{"compound": "Ca2Ga3Al", "system": "(010) film, about 9 Å thick (on the ordered crystal's own axes)", "method": "GGA-PBEsol", "work function φ [eV]": 3.77}
{"compound": "NaSr2O6At", "space_group": "Fm-3m", "method": "HSE", "calculated bandgap energy [eV]": 3.02}